Compound & System & Theory & Remark & Result \\
\hline
tetragonal perovskite TiPbO3 & vanadium substituting for lead & DFT-HSE06 & - & distance from the V atom to its nearest neighbour, O (charge +3) 1.55 Å; displacement of the V atom from the lattice site (charge +3) 0.97 Å; distance from the V atom to its nearest neighbour, O (charge +1) 1.94 Å; displacement of the V atom from the lattice site (charge +1) 0.78 Å; distance from the V atom to its nearest neighbour, O (charge 0) 1.98 Å; displacement of the V atom from the lattice site (charge 0) 0.89 Å \\
oxidation reaction between H2SO5(aq) and the silicon-carbon bond of Si(OH)2F-CH3 (cluster representation of a low-permittivity organosilicate) & multi-step oxidation pathway, 3 extra explicit waters, 1 mol L⁻¹ pre-associated etchant & r²SCAN-D4/SMD//B3LYP-D4 & this method missed its lab check & Gibbs energy of the reactant complex relative to the separated reactants (25 °C) 10.7 kJ/mol; Gibbs energy of the intermediate relative to the separated reactants (adduct, 25 °C) 56.6 kJ/mol; Gibbs energy of the second transition state relative to the separated reactants (C-O forms, Si-C breaks, O-O breaks and H transfer, 25 °C) 87.6 kJ/mol; Gibbs energy of the product complex relative to the separated reactants (25 °C) -314.1 kJ/mol \\